When an inhibitor layer of methanesulfonic acid (bound by MeSO3H → CH3SO3* + ½ H2) on clean (100) surface of TiN (supercell area of 1.78 nm²) is calculated with rev-vdW-DF2//r2SCAN+rVV10 (remark: r2SCAN+rVV10 missed its lab check on layers' densities and losses), the reaction energy per newly adsorbed molecule as the surface density rises from 0 to 0.6 molecules/nm² is -2.67 eV, the reaction energy per newly adsorbed molecule as the surface density rises from 0.6 to 1.1 molecules/nm² is -2.71 eV, the reaction energy per newly adsorbed molecule as the surface density rises from 1.1 to 1.7 molecules/nm² is -2.73 eV, the reaction energy per newly adsorbed molecule as the surface density rises from 1.7 to 2.2 molecules/nm² is -2.64 eV, the reaction energy per newly adsorbed molecule as the surface density rises from 2.2 to 3.4 molecules/nm² is -2.57 eV and the reaction energy per newly adsorbed molecule as the surface density rises from 3.4 to 3.9 molecules/nm² is -2.53 eV.